{"formula": "free-standing SnO2(100) (α-PbO2-type parent phase, Pbcn, No. 60, thickness of 2 cation layers)", "case": "Miller indices referred to a 4.7 × 5.7 × 5.2 Å cell, clean surface", "xc": "r2SCAN+rVV10", "remark": "not checked against measurements", "cation layer 1–2 spacing (surface layer = 1, avg. of both sides) [angstrom]": 2.266}
{"formula": "a free-standing (001) film of 4 cation layers cut from θ (C2/m) Al2O3", "case": "indexed on a 11.8 × 2.9 × 5.6 Å cell, bare", "xc": "r2SCAN+rVV10", "remark": "not checked against measurements; it may have no barrier to the lower form; only metastable", "vertical distance from cation layer 1 to cation layer 2, counted from the face where the vacuum level is higher [angstrom]": 2.640, "vertical distance from cation layer 2 to cation layer 3, counted from the face where the vacuum level is higher [angstrom]": 2.890, "vertical distance from cation layer 3 to cation layer 4, counted from the face where the vacuum level is higher [angstrom]": 2.712}